{"formula": "KNa2P(010) slab", "sg": "Pmmn, No. 59", "case": "9.6 Å thin film", "xc": "PBEsol+D3(BJ)-ATM", "valence band maximum below the vacuum level [eV]": 2.63}